Calculated properties

[DFT (PBEsol)] Ba2LaAg6, (10-10) film, about 7 Å thick ({11-20} on the underlying hexagonal axes), with Hg for the outermost Ag: calculated band gap = 0.00 eV
[r2SCAN+SOC] MgRuRhSi (F-43m), (110) surface, 10.5 Å film: N(E) within ~0.2 eV of EF = 0.433 states/eV per atom
[DFT (PBEsol)] V7Si (I4/mmm), (100) surface, 4.2 Å film: surface energy per unit area = 2.61 J/m²
[r2SCAN+rVV10] cobalt trichloride (No. 162), nanosheet, 1 ML: IP = 7.19 eV
[r2SCAN meta-GGA] Sr₄Mg₃Al (No. 123), neutral Sr vacancy (V_Sr) (8-fold site), 32-atom host supercell: average nearest-neighbor outward relaxation at the defect site = -0.594 Å, maximum atomic displacement in the host lattice = 0.606 Å
[r2SCAN-L] MgZr4Cu (P4/mmm), neutral Cu vacancy, 24-atom cell, from the pure elements (remark: doubtful: it includes the strain energy of another functional's geometry): E_form = 1.06 eV
[DFT (PBEsol)] Ag₆SnSb (No. 123), Cd substitutional on Sn (Cd_Sn), 1 in every 4 substituted (remark: doubtful): N(E) within ~0.4 eV of EF = 0.296 states/eV per atom
[PBEsol+DMFT] Ni3Fe (R-3m), (11-20) surface, 4.9 Å film: maximum dynamically screened moment of a d shell in the paramagnetic state = 2.727 μB, maximum equal-time d-shell moment = 2.887 μB
[MACE-MPA-0 (machine-learned potential)] Pt₂Si₃ (No. 194), Co substitutional on Si (Co_Si) (4-fold site), 1 in every 18 substituted: substitution energy E_sub = 0.41 eV
[rSCAN] Ba2CaS3 (P-3m1): calculated largest gap near EF = 2.485 eV, calculated electronic gap between occupied and empty levels = 2.485 eV
[MS-PBEl] W4Te7S (Pm) (remark: doubtful: it includes the strain energy of another functional's geometry): formation energy per atom = -0.11 eV atom⁻¹
[PBEsol+DMFT] LaRh₂B₂N (No. 139): maximum dynamically screened moment of a d shell in the paramagnetic state = 0.000 μB, maximum equal-time d-shell moment = 1.226 μB